Calculated properties

reaction Rh(EtCp)* + H* → Rh* + EtCpH* on Rh(100), EtCpH: 1-ethylcyclopentadiene by harmonic transition-state theory on RPBE//rev-vdW-DF2 (remark: the path may rise further; only an estimate, as no saddle converged) -> log10 of the forward rate constant in s⁻¹ (200 °C, per site at unit coverages) -14.9, log10 of the forward rate constant in s⁻¹ (300 °C, per site at unit coverages) -10.4, log10 of the forward rate constant in s⁻¹ (400 °C, per site at unit coverages) -7.2, log10 of the backward rate constant in s⁻¹ (300 °C, per site at unit coverages) -0.1
formation of Ir(CH2CHCH2)(CO)2* and CO* from Ir(CH2CHCH2)(CO)3* on the (111) facet of Ir already carrying 5.6 CO* per nm², slab cell with a surface area of 1.61 nm² by harmonic transition-state theory on rev-vdW-DF2 (remark: this method missed its lab check on clean surfaces' barriers; a bond is so stretched that an adsorbate may be little more than its pieces; a ligand is bound by another atom than usual; an adsorbed state may be short-lived; the barrier may be far too high, as the path may not begin at the reactant's lowest pose; may be too fast, as any rise to the separated fragments isn't counted) -> log10 of the forward rate constant in s⁻¹ (200 °C) 4.2, log10 of the forward rate constant in s⁻¹ (300 °C) 5.8, log10 of the forward rate constant in s⁻¹ (400 °C) 6.8